Simulation summary

Formula	Space group	Functional	Result
Rb3Cu2HgCl9	P-3m1	r2SCAN+U+rVV10	states at Fermi level with spin-orbit coupling 0.14 per eV per atom
La2Au2Al	C2/m	DFT-r2SCAN	states at Fermi level with spin-orbit coupling 0.83 per eV per atom
CaAu2Ga6	P4/mmm	DFT-r2SCAN	states at Fermi level with spin-orbit coupling 0.38 per eV per atom
Sc3MgAu4	R-3m	DFT-r2SCAN	states at Fermi level with spin-orbit coupling 0.51 per eV per atom
BaPt5Si3	Cmcm	DFT-r2SCAN	states at Fermi level with spin-orbit coupling 0.36 per eV per atom
Y3PtAu2In3	P-62m	DFT-r2SCAN	states at Fermi level with spin-orbit coupling 0.44 per eV per atom
TaNb2Zn	P4mm	DFT-r2SCAN	states at Fermi level with spin-orbit coupling 0.83 per eV per atom; cohesive energy with spin-orbit coupling 5.45 eV/atom
AgGaSn3	C2/m	DFT-r2SCAN	states at Fermi level with spin-orbit coupling 0.35 per eV per atom
Sr3Au2Sb2	C2/m	r2SCAN+rVV10	states at Fermi level with spin-orbit coupling 0.42 per eV per atom
PtSi	P4/nmm	DFT-r2SCAN	states at Fermi level with spin-orbit coupling 0.11 per eV per atom; cohesive energy with spin-orbit coupling 5.49 eV/atom
BaSr5Bi4	C2/m	r2SCAN+rVV10	states at Fermi level with spin-orbit coupling 0.04 per eV per atom
Cr2RuPt9	P4/mmm	DFT-r2SCAN	states at Fermi level with spin-orbit coupling 1.20 per eV per atom; cohesive energy with spin-orbit coupling 5.14 eV/atom